Simulation summary

Calculations on the second transition state in the aqueous cleavage of the Ga-O bond of GaF2(H2O)-OGa(OH)2(H2O) (a cluster model of Ga2O3) by H2O2 (keeping its O-O bond) (3 further explicit waters, etchant at 1 mol/L, a path on which the metal first binds the new group; at this point: Ga-O breaks) with ωB97M-V/SMD//B3LYP-D4 yield a Ga-O WBO (bond to leaving group) of 0.09. Calculations on the first transition state, in water, for H$_{2}$O$_{2}$ cleaving the Ga-O bond of GaCl$_{2}$(H$_{2}$O)-OGa(OH)$_{2}$(H$_{2}$O) (cluster representation of Ga$_{2}$O$_{3}$) without breaking its own O-O bond (3 further explicit waters, etchant at 1 mol/L, a path on which the metal first binds the new group; at this point: Ga-O forms and H transfer) with ωB97M-V/SMD//B3LYP-D4 yield a Ga-O WBO (bond to leaving group) of 0.49, an IAO charge on the central Ga atom of 1.04 e, a leaving-oxygen IAO charge of -0.81 e and a bond order (Wiberg) of the nascent Ga–O bond of 0.29.